Computed values

Q: What does rev-vdW-DF2 give for HCOOH(ad) on a Rh(211) slab preloaded with 1.7 C5H4Et groups per nm² (1.78 nm² cell)?
A: The shortest O–Rh bond length between adsorbate and surface is 2.15 Å, the maximum O-C bond length within the adsorbate is 1.31 Å, the C–H bond length in the adsorbate is 1.10 Å and the O–H bond length in the adsorbate is 1.03 Å.